Simulation summary

Compound; Space group; Case; Method; Result
Ba1 Br1 N2 V1; C2221, #20; -; r2SCAN+rVV10; magnetization M 0.00 μB per atom
Mo2 Si6 W1; Fmmm, #69; no spin; r2SCAN meta-GGA; E_f -0.42 eV per atom
Mn1 Ni4 Pt2 Ru1; I4/mmm, #139; -; r2SCAN meta-GGA; "mass per unit volume 12.72 g/cm^3; ΔE vs. competing phases 61 meV per atom; atomisation energy per atom 5.11 eV per atom; electronic DOS g(E_F) 0.72 per eV per atom"
Al2 Br2 Mg1 Te2; P3m1, #156; -; r2SCAN+rVV10; volume 29.6 Å³ per atom
rhombohedral bismuth ferrite; R3c, #161; -; r2SCAN+U; E_f -1.53 eV per atom
Ag1 P2 S6 Sb1; P-31c, #163; -; r2SCAN+rVV10; volume 22.6 Å³ per atom
Bi1 La1 Te3; R3m, #160; -; GGA-PBE; computed band-gap energy 1.05 eV
Ce1 In1 O6 Pa1; Cmcm, #63; -; r2SCAN+U; "mass per unit volume 8.42 g/cm^3; ΔE vs. competing phases 44 meV per atom"